r²SCAN+rVV10 gives Mo3S3I in R-3 a modulus of rigidity (G) of 27 GPa and a Young's modulus (Y) of 70 GPa.

r²SCAN predicts that PtAl7W12O48 in P1 has a modulus of rigidity (G) of 37 GPa and a Young's modulus (Y) of 82 GPa.

r²SCAN gives CeMoN2 in Pnma a modulus of rigidity (G) of 129 GPa and a Young's modulus (Y) of 327 GPa.

r²SCAN gives Ba3Hg8Sn3 in Immm a modulus of rigidity (G) of 13 GPa and a Young's modulus (Y) of 35 GPa.

r²SCAN gives Cu5Ge2Se7 in C2 a modulus of rigidity (G) of 28 GPa and a Young's modulus (Y) of 74 GPa.

r²SCAN predicts that Y5Ti3N8 in R-3m has a modulus of rigidity (G) of 145 GPa and a Young's modulus (Y) of 352 GPa.

r²SCAN gives LiHoGe in P-62m a modulus of rigidity (G) of 53 GPa and a Young's modulus (Y) of 126 GPa.

r²SCAN predicts that Ag2InGaS4 in I-4 has a modulus of rigidity (G) of 17 GPa and a Young's modulus (Y) of 48 GPa.

r²SCAN gives RbCeTe2 in R-3m a modulus of rigidity (G) of 16 GPa and a Young's modulus (Y) of 39 GPa.

r²SCAN gives gallium orthotantalate in Pnc2 a modulus of rigidity (G) of 85 GPa and a Young's modulus (Y) of 226 GPa.

r²SCAN predicts that lead niobate in C2/c has a modulus of rigidity (G) of 53 GPa and a Young's modulus (Y) of 137 GPa. In experiments on PbNb2O6 (Amm2), the Young's modulus is 45 GPa (ceramic, 298 K, longitudinal direction, ultrasonic frequency, approximate).

r²SCAN+rVV10 predicts that WC-type hafnium monosulfide has a modulus of rigidity (G) of 104 GPa and a Young's modulus (Y) of 257 GPa.